monoclinic hafnium oxide (P21/c), interstitial F paired with a F-for-O substitution, charge +1, spin 1/2, on the O site with 3 Hf at a mean 2.08 Å, about C1 symmetry, nucleus: Hf with 7 O at 2.05 to 2.24 Å, 3.06 Å from the atom with the most spin
functional: PBEsol on HSE06 geometries
remark: a lower, rearranged state exists; the isotropic part lacks core polarization
¹⁷⁷Hf isotropic hyperfine parameter a_iso: -4.10 MHz
¹⁷⁷Hf dipolar HFC A_dip (A∥ = A_iso + 2A_dip): -0.10 MHz